Simulation summary

Calculations on TaSiC2 (space group R3m) with GGA-PBE yield a formation energy of 0.1 eV per atom.